Crystal & Symmetry & Case & Method & Result \\
\hline
C4 Hf1 Mo1 Si2 & P3m1 & (0001)-plane biaxial strain: +2%, cell clamped out of plane & SOGGA11 & strain-induced change in total energy 13.49 meV/atom; avg. in-plane stress (+ = tension) 8.601 GPa \\
zirconium disulfide (ZrS₂) & P6₃mc & (0001)-plane biaxial strain: -4.5%, cell clamped out of plane & BEEF-vdW & strain-induced change in total energy 50.54 meV/atom; avg. in-plane stress (+ = tension) -7.821 GPa \\
As7 P5 Ru3 & P1 & +1% axial strain in the [010] direction & DFT (PBEsol) & strain-induced change in total energy 0.976 meV/atom; axial stress under uniaxial loading (tensile positive) 1.810 GPa \\
Al3 P2 Sb1 & P3m1 & -2.4% axial strain in the [112̄0] direction & PET-OMAD-S+D3(BJ) (machine-learned potential) & strain-induced change in total energy 3.358 meV/atom; axial stress under uniaxial loading (tensile positive) -1.962 GPa \\
As2 Br1 Cl1 Sr4 & P2/m & biaxial ε∥ = +1%, (100) plane & PET-MAD-S 1.6 (machine-learned potential) & strain-induced change in total energy 1.406 meV/atom; avg. in-plane stress (+ = tension) 0.727 GPa \\
As1 Cu1 O4 Pb1 & P1̄ & biaxial ε∥ = +1.5%, (001) plane & DFT (PBEsol) & strain-induced change in total energy 1.807 meV/atom; avg. in-plane stress (+ = tension) 1.235 GPa \\
Mg2CdZnO4 & P-4m2 & +3% biaxial strain in the (001) plane & r2SCAN meta-GGA & strain-induced change in total energy 4.941 meV/atom; avg. in-plane stress (+ = tension) 2.103 GPa \\
CaMgO2 & Pmmn & +2.4% biaxial strain in the (001) plane & rigid-ion Morse (force field) & strain-induced change in total energy 10.31 meV/atom; avg. in-plane stress (+ = tension) 5.691 GPa \\
Hg1 Mg3 Se3 Te1 & P3m1 & biaxial ε∥ = +2.4%, (112̄0) plane & DFT (PBEsol) & strain-induced change in total energy 6.073 meV/atom; avg. in-plane stress (+ = tension) 1.474 GPa \\
YAgSe2 & C2/m & +0.5% biaxial strain in the (010) plane & DFT (PBEsol) & strain-induced change in total energy 0.309 meV/atom; avg. in-plane stress (+ = tension) 0.396 GPa \\
Au4 H4 S3 Se1 & Cm & biaxial ε∥ = -1.6%, (100) plane & rVV10 & strain-induced change in total energy 0.580 meV/atom; avg. in-plane stress (+ = tension) -0.301 GPa \\
Al1 Hf2 Si2 & Immm & biaxial ε∥ = -1.6%, (010) plane & PET-MAD-S 1.6 (machine-learned potential) & strain-induced change in total energy 6.920 meV/atom; avg. in-plane stress (+ = tension) -4.233 GPa \\
indium vanadate-V & - & biaxial ε∥ = -0.75%, (100) plane & PET-OMat-S (machine-learned potential) & strain-induced change in total energy 0.931 meV/atom; avg. in-plane stress (+ = tension) -1.747 GPa \\
Au4 Ca1 Sr1 Y2 Zn4 & C2/m & biaxial ε∥ = -1.2%, (001) plane & MACE-MPA-0 (machine-learned potential) & strain-induced change in total energy 1.638 meV/atom; avg. in-plane stress (+ = tension) -0.954 GPa \\
Al1 As3 Ga3 P1 & Amm2 & biaxial ε∥ = -0.75%, (001) plane & r2SCAN meta-GGA & strain-induced change in total energy 1.021 meV/atom; avg. in-plane stress (+ = tension) -0.994 GPa \\
Hf2 S5 Se1 Ti1 & Cm & +1.5% axial strain in the [100] direction & rVV10 & strain-induced change in total energy 0.465 meV/atom; axial stress under uniaxial loading (tensile positive) 0.434 GPa \\